We ran r2SCAN+rVV10 on tetragonal (P42/nmc) HfO2 co-doped with 12.5 at.% Y and 6.25 at.% W (cation basis) (zero external stress, random alloy modelled by one Hf26Y4W2O64 SQS) (remark: the tetragonal cell is distorted, and is tetragonal only on average) and found that its mean Z* of Y is 3.99 e, its mean Z* of Hf is 5.29 e, its mean Z* of W is 6.53 e and its mean Z* of O is -2.60 e.

When the reaction Ga(C2H5)2* → GaC2H5* + H* + C2H4(g) (β-hydride elimination; the group's β H atom goes to a surface In atom that is bonded to its site) at two bonded surface atoms (In-H and P-Ga(C2H5)2) on otherwise uncovered (110) surface of InP (surface supercell of 1.47 nm²) is calculated with HSE06-D3(BJ)//r2SCAN+rVV10 (remark: not checked against measurements), the reaction energy with products at infinite separation is 2.07 eV, the ΔE(ads. products), pre-desorption reaction energy is 1.71 eV and the desorption energy of the gaseous product is 0.36 eV.

We ran transition-state theory on r2SCAN+rVV10 on the etch step (*O)3Si(OCH3) + HF(g) + H2O(g) → (*O)2SiF(OCH3) + *OH + H2O(g) (HF breaking the Si-O back bond, with H2O as the proton's relay) on OCH3-terminated α-cristobalite SiO2(101) at 4.9 OCH3 nm⁻² (in-plane cell area of 1.63 nm²) (remark: this method missed its lab check on barriers; the products lie above the transition state) and found that its log base 10 of the per-second reaction rate constant of the adsorbed species at 25 °C is -9.7, its log base 10 of the per-second reaction rate constant of the adsorbed species at 250 °C is -0.7 and its log base 10 of the per-second reaction rate constant of the adsorbed species at 600 °C is 4.0.

We ran r2SCAN on a Zn atom (bonded to 3 O; 3.89 Å from the defect) at an O vacancy holding one H (charge -1; as H on metal; the missing O was bonded to 1 Ga and 2 Zn; nearest metals Zn at 1.2 Å, Zn at 1.8 Å, Ga at 1.9 Å, Zn at 3.3 Å and Ga at 3.8 Å) in reduced-density amorphous InGaZnO4 (ρ = 5.53 g cm⁻³) (remark: not checked against measurements; a learned potential made the glass; it may ionize in a larger cell; metals trap two of the electrons, and in HSE06 such forms are almost never as stable as charge +1; without the cell's charged background, about 0.2 eV higher per unit of positive charge; with the core hole its sign may differ) and found that its ΔEB(Zn 1s, initial state) with respect to the pristine-film Zn average is 0.96 eV and its ΔEB(Zn 1s, initial state) with respect to the same site in the defect-free cell is 0.04 eV.

We ran harmonic transition-state theory on rev-vdW-DF2 on *(CH3)3CNH2 → *CH3C(CH2)(CH3)NH2 + *H on CH2CHCHCH2*-precovered Ru(0001), 2.0 CH2CHCHCH2* nm⁻² (A = 1.02 nm²) (remark: this method missed its lab check on clean surfaces' barriers; any barrier to entering the layer is left out; may be too fast, as any rise to the separated fragments isn't counted) and found that its log10 of the reactive sticking probability at 300 °C, assuming no blocking by the layer is -1.3.

We ran optB88-vdW on rev-vdW-DF2 geometries on an ordered monolayer of the alcohol C18H38O (R-OH → RO* + ½ H2, R = octadecyl) on clean RuAl(110) surface (5.32 molecules/nm², 2 per cell) (remark: this kind of calculation missed its lab check; r2SCAN+rVV10's magnetism here may be an artefact; such changes were mostly too negative; noisy by about 0.05 eV) and found that its work function shift relative to the uncoated surface is -2.18 eV.

We ran r2SCAN on HSE06 geometries on Nb on Hf's site next to Sr on Hf's site in monoclinic HfO2 (space group P21/c) (charge -2, spin 1/2, about C1 symmetry, nucleus: Hf with 7 O at 2.07 to 2.26 Å, 3.43 Å from the atom with the most spin) and found that its site spin magnetisation (Voronoi-cell integration) is 0.007 electrons.

We ran harmonic transition-state theory on optB88-vdW//rev-vdW-DF2 on the reaction CH3CH2I* → CH3CHI* + H* on Rh(111) precovered with 1.9 acac per nm² (1.57 nm² cell, acac: acetylacetonate) (remark: the same calculation in rev-vdW-DF2 missed its lab check on clean surfaces' barriers) and found that its log10 k_fwd (s⁻¹) at 200 °C is 3.2, its log10 k_fwd (s⁻¹) at 300 °C is 4.7, its log10 k_fwd (s⁻¹) at 400 °C is 5.8 and its base-10 logarithm of the per-site reverse rate constant in s⁻¹ at 300 °C and unit coverages is 5.7.